First-principles data

Crystal; Space group; Case; Theory; Remark; Average DOS within approximately ±0.2 eV of the Fermi level [states/eV per atom]
1T-TiSSe; P3m1; sheet, 1 layer; LDA; doubtful: the k-mesh, or the interpolation on it, may be too coarse; 0.315
Rb (rubidium); I4/mmm; (0 0 1) surface, 10.7 Å thin film; HSE; doubtful; 1.055